First-principles data

When gaseous Rh(allyl) (name: (allyl)rhodium) is calculated with ωB97X-D3(BJ), the zero-point energy is 1.918 eV.
We ran ωB97X-D3(BJ) on gaseous MgO (name: magnesium monoxide) and found that its zero-point energy is 0.040 eV and its harmonic wavenumber is 652 cm-1.